Calculations on ZnV2TeO8 (P21/c) with r2SCAN+U yield a V/N of 14.4 A^3/atom. With r2SCAN, we obtain for ZnRh4NbMg4 (Cmmm) a V/N of 16.0 A^3/atom.